## *CH3CH → *CH3 + *CH on the Si-terminated (10-12) facet of TaSi2
RPBE//rev-vdW-DF2 results
remark: not checked against measurements
reaction energy (each species adsorbed separately): -0.29 eV

## bond cleavage in CH2NH* yielding CHNH* and H* on the Mo/N-terminated (001) facet of β-phase Mo2N
RPBE//rev-vdW-DF2 results
remark: not checked against measurements
reaction energy (each species adsorbed separately): 0.04 eV

## hydroxylated (0001) surface of α-Al2O3 with a bridging OH density of 15.3 nm⁻², reaction O-H* + (O)2MoCl3* → (O)3MoCl2* + HCl (later ligand exchange; following O-H* + MoCl5 → O-MoCl4* + HCl and then O-H* + O-MoCl4* → (O)2MoCl3* + HCl; the grafted Mo is bonded to two O and one OH of the surface), A = 1.37 nm² per surface cell
rev-vdW-DF2//r2SCAN+rVV10 results
remark: not checked against measurements; the initial surface has a lower form
reaction energy (to the separated products): 0.76 eV
reaction energy (to the adsorbed products, before desorption): 0.32 eV

## reaction Al(CH3CH(CH2)CH3)2(Me-amd)* → Al(CH3CH(CH2)CH3)(Me-amd)* + CH3CH(CH2)CH3* on Al-terminated θ-CuAl2(001), Me-amd: N,N'-dimethylacetamidinate
rev-vdW-DF2 results
remark: this method puts whole depositions too far uphill
reaction energy (each species adsorbed separately): -0.19 eV

## α-cristobalite SiO2(101) with 4.9 single silanols per nm², reaction O-Hf(NEt2)3* → O-Hf(NEt2)(NEtCHMe)* + HNEt2 (hydrogen transfer between ligands; following O-H* + Hf(NEt2)4 → O-Hf(NEt2)3* + HNEt2; the grafted Hf is bonded to one O and one OH of the surface), 1.63 nm² cell
RPBE//r2SCAN+rVV10 results
remark: not checked against measurements; other bonds change too
reaction energy (to the separated products): 0.69 eV
reaction energy (to the adsorbed products, before desorption): 0.87 eV
desorption energy of the gaseous product: -0.18 eV

## the reaction CH4* → CH3* + H* on Mo(110) precovered with 7.1 CH3 per nm², 1.12 nm² cell
rev-vdW-DF2 results
remark: not checked against measurements
reaction energy (each species adsorbed separately): 0.07 eV

## reaction Ru(cyclo[C(CH(CH2)(CH3))CHCHC(CH3)CHCH])(chd)* → Ru(chd)* + cyclo[C(CH(CH2)(CH3))CHCHC(CH3)CHCH]* on Ru(10-15), chd: 1,3-cyclohexadiene
r2SCAN+rVV10//rev-vdW-DF2 results
remark: this method puts whole depositions too far uphill
reaction energy (each species adsorbed separately): -1.14 eV

## CH3C(C)C* → CH3CC* + C* on Rh(111)
rev-vdW-DF2 results
remark: not checked against measurements
reaction energy (each species adsorbed separately): 0.06 eV

## dimerized Si(100)-(2×1) surface saturated with one H atom per dimer atom, reaction [C4H9O3P]H* + MoCl5 → [C4H9O3P]MoCl4* + HCl at a full inhibitor layer of butylphosphonic acid (bound by BuPO3H2 + H* → PC4H10O3* + H2; 5.1 per nm²), less one molecule per cell,, A = 1.18 nm² per cell
optB88-vdW//r2SCAN+rVV10 results
remark: not checked against measurements
reaction energy (from the separated reactants to the separated products): 0.13 eV

## amorphous TiO2 surface bearing 4.1 OH groups per nm², reaction O-[C4H12NSi]* + Ru(EtCp)2 → O-Ru(EtCp)* + [C4H12NSi]EtCp* (Ru(EtCp)2 = bis(ethylcyclopentadienyl)ruthenium) at a full inhibitor layer of bis(dimethylamino)dimethylsilane (bound by SiMe2(NMe2)2 + H* → SiC4H12N* + C2H7N; 2.0 per nm²), less one molecule per cell,, A = 1.46 nm² per cell
HSE06-D3(BJ)//r2SCAN+rVV10 results
remark: not checked against measurements; one patch of a glass that a learned potential made
reaction energy (from the separated reactants to the adsorbed products): 1.99 eV

## β-Si3N4(0001) with 6.0 OH and 6.0 NH per nm², reaction MoO2Br2 → MoO2Br2(HO)* (in which the surface's Si-O bond parts, with what it took from the surface in brackets), 1.50 nm² cell
optB88-vdW//r2SCAN+rVV10 results
remark: not checked against measurements; the slab has a lower form
reaction energy (from the separated reactants to the adsorbed products, with the surface annealed): -0.56 eV

## the reaction CH3C(CH)(CH3)N* → CH3C(CH)CH3* + N* on Si-terminated hexagonal MoSi2(10-11)
optB88-vdW//rev-vdW-DF2 results
remark: not checked against measurements
reaction energy (each species adsorbed separately): 0.35 eV

## splitting of surface-bound C2H4 into 2 surface-bound CH2 fragments on silicon-terminated NiSi2(111)
rev-vdW-DF2 results
remark: not checked against measurements
reaction energy (each species adsorbed separately): 0.92 eV

## CH2NH2* dissociation into CH2* and NH2* on Ni(111)
rev-vdW-DF2 results
remark: not checked against measurements
reaction energy (each species adsorbed separately): -0.10 eV

## CCHCHC* → CHCHC* + C* on Ir(211)
rev-vdW-DF2 results
remark: not checked against measurements
reaction energy (each species adsorbed separately): -0.35 eV

## the reaction CH3CH2CH3* → CH3CH2CH2* + H* on Al/Co-terminated CoAl(110)
rev-vdW-DF2 results
remark: not checked against measurements
reaction energy (each species adsorbed separately): -0.23 eV

## loss of one H atom from adsorbed CHCHCHCHC to the W(110) surface, leaving CHCCHCHC* and H*
rev-vdW-DF2 results
remark: not checked against measurements
reaction energy (each species adsorbed separately): -0.84 eV

## SiOCN glass (H atomic fraction 11%, model stoichiometry Si40O40N18C10H14), reaction Si-N + H2O → Si-OH + H-N of one molecule with one Si-N bond, cleavage of one typical 1.72 Å bond between the attacked Si (bonded to 2 O, 2 N) and N (bonded to 3 Si, at 122° and 127° to the cleaved bond)
r2SCAN+rVV10 results
remark: this method missed its lab check on reaction energies; the glass is a bond-switching model; the attacked bond doesn't fully break
reaction energy (from the free gas and the empty glass, negative if favourable): 1.00 eV

## SiH2I2* ⟶ SiHI2* + H* at the Si-terminated (011) facet of IrSi (lattice constants b < a < c)
RPBE//rev-vdW-DF2 results
remark: not checked against measurements
reaction energy (each species adsorbed separately): -1.57 eV

## dissociation of adsorbed Ti(NH)I4 into adsorbed Ti(NH)I3 and I on the N/Ti-terminated TiN(100) surface
rev-vdW-DF2 results
remark: this method puts whole depositions too far uphill
reaction energy (each species adsorbed separately): -1.10 eV

## dissociation of adsorbed CH3N(CH2)CH2CHN(CH3)CH3 into adsorbed CH3N(CH2)CH2CHN(CH2)CH3 and H on the Co/Si-terminated CoSi(100) surface
optB88-vdW//rev-vdW-DF2 results
remark: not checked against measurements
reaction energy (each species adsorbed separately): 0.49 eV

## CH3CHC* → CH2CHC* + H* on the Al-terminated Al3Ti(110) surface
rev-vdW-DF2 results
remark: not checked against measurements
reaction energy (each species adsorbed separately): 0.28 eV

## the reaction CH4* → CH3* + H* on Al-terminated RuAl(100) precovered with 5.6 CH3 per nm², 1.07 nm² cell
rev-vdW-DF2 results
remark: not checked against measurements; the layer rearranges into a higher form than its reference, and a lower one may exist
reaction energy (each species adsorbed separately): 0.41 eV

## clean (111) facet of Cu, reaction HfCpCl3 → HfCl3* + C5H5* (HfCpCl3 = trichloro(cyclopentadienyl)hafnium) at a full inhibitor layer of aniline (bound by aniline → C6H6N* + ½ H2; 5.4 per nm²), less one molecule per cell,, A = 1.48 nm² per cell
optB88-vdW//r2SCAN+rVV10 results
remark: not checked against measurements
reaction energy (from the separated reactants to the adsorbed products): 1.57 eV